DFT results

compound, space group, theory, VB1–VB2 splitting in the spin channel of the VBM [eV]
Ni5HfO4(BO3)2, #62, r2SCAN+U, 0.02